Within r2SCAN, trigonal Sc2Zr3N4 (space group No. 164) is found to have a ratio of the second-greatest to the greatest of the three principal plasma energies of 1, a share of sunlight that a flat surface absorbs of 49 %, a transmittance of daylight through a film 10 nm thick of 57 %, a plasmonic quality −ε1/ε2 at 633 nm of 0.31, a reflectance at 633 nm of 45 % and a contrast of the reflectance between polarisations at 633 nm of 21 points. Within r2SCAN, orthorhombic LuGe2 (space group No. 63) is found to have a ratio of the second-greatest to the greatest of the three principal plasma energies of 0.88, a share of sunlight that a flat surface absorbs of 37 %, a transmittance of daylight through a film 10 nm thick of 31.4 %, a plasmonic quality −ε1/ε2 at 555 nm of 0.18, a reflectance at 555 nm of 52 % and a contrast of the reflectance between polarisations at 555 nm of 11 points. triclinic Fe13Sn2 (space group No. 2) was studied in r2SCAN, where its ratio of the second-greatest to the greatest of the three principal plasma energies equals 0.98, its share of sunlight that a flat surface absorbs equals 38 %, its transmittance of daylight through a film 200 nm thick equals 0.00 %, its plasmonic quality −ε1/ε2 at 555 nm equals 0.13, its reflectance at 555 nm equals 53 % and its contrast of the reflectance between polarisations at 555 nm equals 2 points. Within r2SCAN+rVV10, monoclinic Mn5C2 (space group No. 15) is found to have a ratio of the second-greatest to the greatest of the three principal plasma energies of 0.90, a share of sunlight that a flat surface absorbs of 44 %, a transmittance of daylight through a film 10 nm thick of 22 %, a plasmonic quality −ε1/ε2 at 1550 nm of 0.00, a reflectance at 1550 nm of 63 % and a contrast of the reflectance between polarisations at 1550 nm of 2 points. monoclinic La3RhPd (space group No. 14) was studied in r2SCAN, where its ratio of the second-greatest to the greatest of the three principal plasma energies equals 0.88, its share of sunlight that a flat surface absorbs equals 43 %, its transmittance of daylight through a film 10 nm thick equals 31 %, its plasmonic quality −ε1/ε2 at 633 nm equals 0.16, its reflectance at 633 nm equals 53 % and its contrast of the reflectance between polarisations at 633 nm equals 2 points. Within r2SCAN+D4, monoclinic TiSeBr (space group No. 11) (remark: only rough, in a semimetal) is found to have a ratio of the second-greatest to the greatest of the three principal plasma energies of 0.13. Within r2SCAN+rVV10, rhombohedral Li6CuIn12 (space group No. 148) is found to have a ratio of the second-greatest to the greatest of the three principal plasma energies of 0.92, a share of sunlight that a flat surface absorbs of 18 %, a transmittance of daylight through a film 10 nm thick of 17 %, a plasmonic quality −ε1/ε2 at 1064 nm of 0.78, a reflectance at 1064 nm of 82 % and a contrast of the reflectance between polarisations at 1064 nm of 1 points. Within r2SCAN, HfGeS (space group P4/nmm) is found to have a ratio of the second-greatest to the greatest of the three principal plasma energies of 1, a share of sunlight that a flat surface absorbs of 53 %, a transmittance of daylight through a film 200 nm thick of 0.00 %, a plasmonic quality −ε1/ε2 at 555 nm of 0.00, a reflectance at 555 nm of 43 % and a contrast of the reflectance between polarisations at 555 nm of 2 points. orthorhombic Mo4N3 (space group No. 44) was studied in r2SCAN, where its ratio of the second-greatest to the greatest of the three principal plasma energies equals 0.99, its share of sunlight that a flat surface absorbs equals 41 %, its transmittance of daylight through a film 200 nm thick equals 0.00 %, its plasmonic quality −ε1/ε2 at 555 nm equals 0.00, its reflectance at 555 nm equals 54 % and its contrast of the reflectance between polarisations at 555 nm equals 11 points. Within r2SCAN, CdI2-type ZrTe2 is found to have a ratio of the second-greatest to the greatest of the three principal plasma energies of 1, a share of sunlight that a flat surface absorbs of 57 %, a transmittance of daylight through a film 10 nm thick of 56 %, a plasmonic quality −ε1/ε2 at 633 nm of 0.16, a reflectance at 633 nm of 49 % and a contrast of the reflectance between polarisations at 633 nm of 28 points. Within r2SCAN+rVV10, rhombohedral Pd3Ag5 (space group No. 166) is found to have a ratio of the second-greatest to the greatest of the three principal plasma energies of 0.96, a share of sunlight that a flat surface absorbs of 33 %, a transmittance of daylight through a film 10 nm thick of 30 %, a plasmonic quality −ε1/ε2 at 633 nm of 0.46, a reflectance at 633 nm of 61 % and a contrast of the reflectance between polarisations at 633 nm of 2 points. Li2Ni2Si (space group R-3m) was studied in r2SCAN, where its ratio of the second-greatest to the greatest of the three principal plasma energies equals 1, its share of sunlight that a flat surface absorbs equals 37 %, its transmittance of daylight through a film 10 nm thick equals 30 %, its plasmonic quality −ε1/ε2 at 633 nm equals 0.44, its reflectance at 633 nm equals 58 % and its contrast of the reflectance between polarisations at 633 nm equals 16 points. monoclinic Ti2Nb5Mo4 (space group No. 12) was studied in r2SCAN, where its ratio of the second-greatest to the greatest of the three principal plasma energies equals 0.79, its share of sunlight that a flat surface absorbs equals 33 %, its transmittance of daylight through a film 200 nm thick equals 0.00 %, its plasmonic quality −ε1/ε2 at 555 nm equals 0.13, its reflectance at 555 nm equals 60 % and its contrast of the reflectance between polarisations at 555 nm equals 3 points. filled skutterudite LaPt4Ge12 was studied in r2SCAN, where its ratio of the second-greatest to the greatest of the three principal plasma energies equals 1, its share of sunlight that a flat surface absorbs equals 40 %, its transmittance of daylight through a film 10 nm thick equals 24 %, its plasmonic quality −ε1/ε2 at 633 nm equals 0.00, its reflectance at 633 nm equals 45 % and its contrast of the reflectance between polarisations at 633 nm equals 0 points. tetragonal Fe5Ni4 (space group No. 139) was studied in r2SCAN, where its ratio of the second-greatest to the greatest of the three principal plasma energies equals 0.99, its share of sunlight that a flat surface absorbs equals 34 %, its transmittance of daylight through a film 10 nm thick equals 18 %, its plasmonic quality −ε1/ε2 at 633 nm equals 0.28, its reflectance at 633 nm equals 64 % and its contrast of the reflectance between polarisations at 633 nm equals 5 points. tetragonal HfCu (space group No. 129) was studied in r2SCAN, where its ratio of the second-greatest to the greatest of the three principal plasma energies equals 1, its share of sunlight that a flat surface absorbs equals 45 %, its plasmonic quality −ε1/ε2 at 1064 nm equals 0.00, its reflectance at 1064 nm equals 46 % and its contrast of the reflectance between polarisations at 1064 nm equals 10 points. Within r2SCAN, hexagonal ZrFe3Ge2 (space group No. 194) is found to have a ratio of the second-greatest to the greatest of the three principal plasma energies of 1, a share of sunlight that a flat surface absorbs of 43 %, a transmittance of daylight through a film 10 nm thick of 26 %, a plasmonic quality −ε1/ε2 at 633 nm of 0.23, a reflectance at 633 nm of 59 % and a contrast of the reflectance between polarisations at 633 nm of 1 points. Li2YSi2 (space group I4/mmm) was studied in r2SCAN+rVV10, where its ratio of the second-greatest to the greatest of the three principal plasma energies equals 1, its share of sunlight that a flat surface absorbs equals 51 %, its transmittance of daylight through a film 10 nm thick equals 34 %, its plasmonic quality −ε1/ε2 at 633 nm equals 0.00, its reflectance at 633 nm equals 38 % and its contrast of the reflectance between polarisations at 633 nm equals 5 points. Within r2SCAN, orthorhombic Ti3Zn2Al2 (space group No. 65) is found to have a ratio of the second-greatest to the greatest of the three principal plasma energies of 0.71, a share of sunlight that a flat surface absorbs of 42 %, a transmittance of daylight through a film 200 nm thick of 0.00 %, a plasmonic quality −ε1/ε2 at 555 nm of 0.10, a reflectance at 555 nm of 54 % and a contrast of the reflectance between polarisations at 555 nm of 3 points. monoclinic Y4Co4Ga (space group No. 12) was studied in r2SCAN, where its ratio of the second-greatest to the greatest of the three principal plasma energies equals 0.63, its share of sunlight that a flat surface absorbs equals 44 %, its transmittance of daylight through a film 10 nm thick equals 24 %, its plasmonic quality −ε1/ε2 at 633 nm equals 0.00, its reflectance at 633 nm equals 54 % and its contrast of the reflectance between polarisations at 633 nm equals 5 points. cubic Ba3GaO (space group No. 221) was studied in r2SCAN+rVV10, where its ratio of the second-greatest to the greatest of the three principal plasma energies equals 1, its share of sunlight that a flat surface absorbs equals 57 %, its transmittance of daylight through a film 200 nm thick equals 0.00 %, its plasmonic quality −ε1/ε2 at 555 nm equals 0.00, its reflectance at 555 nm equals 38 % and its contrast of the reflectance between polarisations at 555 nm equals 0 points. rhombohedral Zr4CN3 (space group No. 166) was studied in r2SCAN, where its ratio of the second-greatest to the greatest of the three principal plasma energies equals 1, its share of sunlight that a flat surface absorbs equals 25 %, its transmittance of daylight through a film 10 nm thick equals 77 %, its plasmonic quality −ε1/ε2 at 800 nm equals 6.445, its reflectance at 800 nm equals 94 % and its contrast of the reflectance between polarisations at 800 nm equals 3 points. Within r2SCAN, orthorhombic Ti4SiN2 (space group No. 63) is found to have a ratio of the second-greatest to the greatest of the three principal plasma energies of 0.75, a share of sunlight that a flat surface absorbs of 43 %, a transmittance of daylight through a film 10 nm thick of 28 %, a plasmonic quality −ε1/ε2 at 633 nm of 0.09, a reflectance at 633 nm of 55 % and a contrast of the reflectance between polarisations at 633 nm of 3 points. orthorhombic MgPd2Si (space group No. 63) was studied in r2SCAN, where its ratio of the second-greatest to the greatest of the three principal plasma energies equals 0.84, its share of sunlight that a flat surface absorbs equals 40 %, its transmittance of daylight through a film 10 nm thick equals 27 %, its plasmonic quality −ε1/ε2 at 633 nm equals 0.28, its reflectance at 633 nm equals 61 % and its contrast of the reflectance between polarisations at 633 nm equals 8 points. Within r2SCAN, TiMo7 (space group P4/mmm) is found to have a ratio of the second-greatest to the greatest of the three principal plasma energies of 1, a share of sunlight that a flat surface absorbs of 33 %, a transmittance of daylight through a film 10 nm thick of 15 %, a plasmonic quality −ε1/ε2 at 633 nm of 0.14, a reflectance at 633 nm of 63 % and a contrast of the reflectance between polarisations at 633 nm of 2 points. Within r2SCAN, hexagonal Y3Ge3Si2 (space group No. 189) is found to have a ratio of the second-greatest to the greatest of the three principal plasma energies of 0.98, a share of sunlight that a flat surface absorbs of 43 %, a transmittance of daylight through a film 200 nm thick of 0.00 %, a plasmonic quality −ε1/ε2 at 555 nm of 0.00, a reflectance at 555 nm of 54 % and a contrast of the reflectance between polarisations at 555 nm of 5 points. hexagonal Nd2Zn6Ge3 (space group No. 189) was studied in r2SCAN, where its ratio of the second-greatest to the greatest of the three principal plasma energies equals 0.78, its share of sunlight that a flat surface absorbs equals 43 %, its transmittance of daylight through a film 10 nm thick equals 10 %, its plasmonic quality −ε1/ε2 at 633 nm equals 0.00, its reflectance at 633 nm equals 60 % and its contrast of the reflectance between polarisations at 633 nm equals 7 points. hexagonal BaZnSn (space group No. 194) was studied in r2SCAN, where its ratio of the second-greatest to the greatest of the three principal plasma energies equals 1, its share of sunlight that a flat surface absorbs equals 55 %, its transmittance of daylight through a film 10 nm thick equals 42 %, its plasmonic quality −ε1/ε2 at 800 nm equals 0.00, its reflectance at 800 nm equals 51 % and its contrast of the reflectance between polarisations at 800 nm equals 15 points. orthorhombic Hf3AlC (space group No. 63) was studied in r2SCAN, where its ratio of the second-greatest to the greatest of the three principal plasma energies equals 0.59, its share of sunlight that a flat surface absorbs equals 50 %, its transmittance of daylight through a film 10 nm thick equals 28 %, its plasmonic quality −ε1/ε2 at 633 nm equals 0.00, its reflectance at 633 nm equals 48 % and its contrast of the reflectance between polarisations at 633 nm equals 7 points. trigonal Nb3Mo2Ru (space group No. 164) was studied in r2SCAN, where its ratio of the second-greatest to the greatest of the three principal plasma energies equals 0.96, its share of sunlight that a flat surface absorbs equals 34 %, its transmittance of daylight through a film 200 nm thick equals 0.00 %, its plasmonic quality −ε1/ε2 at 555 nm equals 0.13, its reflectance at 555 nm equals 63 % and its contrast of the reflectance between polarisations at 555 nm equals 1 points. Within r2SCAN, rhombohedral Nb5W3 (space group No. 166) is found to have a ratio of the second-greatest to the greatest of the three principal plasma energies of 1, a share of sunlight that a flat surface absorbs of 33 %, a transmittance of daylight through a film 200 nm thick of 0.00 %, a plasmonic quality −ε1/ε2 at 555 nm of 0.03, a reflectance at 555 nm of 57 % and a contrast of the reflectance between polarisations at 555 nm of 3 points. Within r2SCAN, tetragonal Ti2WSi2 (space group No. 127) is found to have a ratio of the second-greatest to the greatest of the three principal plasma energies of 1, a share of sunlight that a flat surface absorbs of 44 %, a transmittance of daylight through a film 200 nm thick of 0.00 %, a plasmonic quality −ε1/ε2 at 555 nm of 0.00, a reflectance at 555 nm of 49 % and a contrast of the reflectance between polarisations at 555 nm of 10 points.